DFT results

According to PBEsol, tetragonal ReMoO6 (P42_12) (-2% biaxial strain in the (100) plane) has a near-Fermi-level density of states (DOS, window half-width ≈ 0.4 eV) of 0.152 states/eV per atom, an E(ε) − E(0) of 11.00 meV per atom and a mean in-plane stress σ∥ (positive = tensile) of -6.932 GPa.
At the MACE-MPA-0 (machine-learned potential) level, orthorhombic Mn2PtGa (Pmmm) (+2% uniaxial strain along [010], other dimensions held) shows an E(ε) − E(0) of 3.439 meV per atom and a uniaxial normal stress (compression negative) of 3.880 GPa.
At the MACE-MPA-0 (machine-learned potential) level, tetragonal HfSnTe4 (I-4) shows an atomic volume of 39.6 A^3/atom.
At the LDA level, NiPt (Pm-3m) (remark: doubtful: it includes the strain energy of another functional's geometry) shows an energy difference ΔE with respect to the P2 phase of 35.31 meV per atom.
At the PBE level, hexagonal InGa2Sb3 (P6_3mc) shows a density of 5.329 g/cm^3, an average nearest-neighbor distance of 2.726 Å, a cell length a of 4.482 Å, a cell length c of 22.19 Å and a ⟨dNN⟩ (Sb site, 4-fold coordination) of 2.756 Å.
According to HSE06, a two-dimensional (2D) nanosheet of InBiNb2S4Se4 (remark: doubtful) has an EA of 5.14 eV.
At the PBE level, monoclinic ordered Zn0.5Cd0.5S0.5Se0.5 (Pm) (-1% uniaxial strain along [010]) shows an atomic volume of 24.6 A^3/atom.
According to revPBE, orthorhombic zirconium disilicide (Cmcm) (-0.5% biaxial strain in the (001) plane) has a near-Fermi-level density of states (DOS, window half-width ≈ 0.2 eV) of 0.212 states/eV per atom.
According to PBE, CoAuIn4 (R-3m) (-1.2% biaxial strain in the (10-10) plane) has a cell length a of 4.564 Å, a cell length c of 22.24 Å, a density of 8.990 g/cm^3, an average nearest-neighbor distance of 2.674 Å, a shortest In nearest-neighbour distance of 2.597 Å and a longest In–neighbour distance in the first coordination sphere of 3.220 Å.
At the LDA level, a two-dimensional (2D) nanosheet of ordered Zr0.5Ti0.5Se2 (-1% biaxial strain in its plane) (remark: doubtful: the k-mesh, or the interpolation on it, may be too coarse) shows an E_vac − EF of 5.45 eV.
At the PBEsol level, orthorhombic MgZnSnO4 (Imma) (remark: doubtful) shows a static dielectric constant of 12.2.
At the r²SCAN level, tetragonal TiNb3Ru4 (P4/mmm) (-2.4% biaxial strain in the (001) plane) shows a near-Fermi-level density of states (DOS, window half-width ≈ 0.2 eV) of 1.043 states/eV per atom.